Computed values

compound; space group; functional; ΔEf per O atom (RPA) [eV]
Ruddlesden-Popper Sr2TiO4; I4/mmm; derived from the RPA on formation and cohesion (on r2SCAN's orbitals); -5.81
beryllium molybdate (BeMoO4); I-4; derived from the RPA on formation and cohesion (on r2SCAN's orbitals); -3.32
CaSc2O3; P-3m1; derived from the RPA on formation and cohesion (on r2SCAN's orbitals); -6.14
A-type lanthana; -; derived from the RPA on formation and cohesion (on r2SCAN's orbitals); -6.00